Simulation summary

According to DFT-PBE, a (0 0 1)-oriented surface of B19 WIr (t$_{film}$ = 9.7 Å) has an average nearest-neighbor distance of 2.708 Å, a height difference between the highest and lowest nuclei in the film of 7.814 Å and a shortest nearest-neighbor distance of 2.690 Å.
At the DFT-PBEsol level, the (11-20) surface of TaVC in P3m1 (4.5 Å film) shows an average nearest-neighbor distance of 2.009 Å, a height difference between the highest and lowest nuclei in the film of 2.990 Å and a shortest nearest-neighbor distance of 1.947 Å.
According to DFT-PBE, a (100) slab of IrO$_2$ (t ≈ 11 Å, outermost O atoms replaced with S) has an average nearest-neighbor distance of 2.013 Å, a height difference Δz between the highest and lowest atoms of 11.95 Å and a distance from a substituted site to the nearest host atom in the film of 2.183 Å.
At the DFT-PBE level, the (11-20) surface of In2GaAlP4 in P3m1 (10.1 Å film) shows an average nearest-neighbor distance of 2.427 Å, a height difference between the highest and lowest nuclei in the film of 8.888 Å and a shortest nearest-neighbor distance of 2.301 Å.
At the DFT-PBE level, the (100) surface of VNbO4 in P-421m (7.1 Å film) shows an average nearest-neighbor distance of 1.903 Å, a height difference between the highest and lowest nuclei in the film of 6.756 Å and a shortest nearest-neighbor distance of 1.853 Å.
At the DFT-PBE level, a (1 0 0)-oriented surface of SrHfRu$_2$Ge$_2$ in Pmn2$_1$ (t$_{film}$ = 4.4 Å) shows an average nearest-neighbor distance of 2.552 Å, a height difference between the highest and lowest nuclei in the film of 3.519 Å and a shortest nearest-neighbor distance of 2.394 Å.
At the DFT (r2SCAN) level, a (11-20)-oriented surface of B$_2$NP in R3m (t$_{film}$ = 8.6 Å) shows an average nearest-neighbor distance of 1.633 Å, a height difference between the highest and lowest nuclei in the film of 8.111 Å and a shortest nearest-neighbor distance of 1.482 Å.
At the DFT-PBE level, a (0 1 0)-oriented surface of ordered Hf$_{0.5}$Zr$_{0.5}$O$_2$ in P2$_1$/m (t$_{film}$ = 5.4 Å) shows an average nearest-neighbor distance of 2.026 Å, a height difference between the highest and lowest nuclei in the film of 4.866 Å and a shortest nearest-neighbor distance of 1.989 Å.